Calculated properties

formula	space group	method	energy of formation [eV per atom]
Y2Mg3In	No. 69	DFT (r2SCAN)	-0.26
ScNi4Al	No. 216	DFT (r2SCAN)	-0.47
AgCuO2	P63/mmc	r2SCAN+U	-0.50
Cu2Au6Al	No. 136	DFT (r2SCAN)	-0.15
HfTi2InN	No. 123	DFT (r2SCAN)	-0.94
C4H6FKN2O6S	No. 2	r2SCAN+rVV10	-0.95
Pt3Cu2Au	Fddd	DFT (r2SCAN)	-0.10
Ba4Bi3CuO12	No. 139	r2SCAN+U	-1.97
Sc5CP2	No. 55	DFT (r2SCAN)	-1.08
CaLaMgZn	No. 216	DFT (r2SCAN)	-0.18
ScPuO4	No. 166	DFT (r2SCAN)	-3.38
C6H6N2O2S	No. 14	r2SCAN+rVV10	-0.25